Simulation summary

| formula | system | method | remark | lanthanum–arsenic separation (3 closest As atoms neighbouring La or its initial position) [angstrom] | longitudinal force constant between La and each of the 3 nearest As atoms neighboring it or its starting site [eV/Å²] | lanthanum–gallium separation (3 closest Ga atoms neighbouring La or its initial position) [angstrom] | longitudinal force constant between La and each of the 3 nearest Ga atoms neighboring it or its starting site [eV/Å²] | lanthanum–arsenic separation for the 4th closest As in the combined coordination environment of La and its unrelaxed site [angstrom] | longitudinal spring constant between lanthanum and its 4th nearest arsenic atom among the neighbors of its relaxed and initial positions [eV/Å²] |
|---|---|---|---|---|---|---|---|---|---|
| gallium(III) arsenide | lanthanum incorporated on the gallium sublattice, neutral, La relaxed off-center | PBEsol | from a small supercell, whose images affect the defect strongly | 2.77 | 7.3 | 3.25 | 2.0 | 3.25 | 1.2 |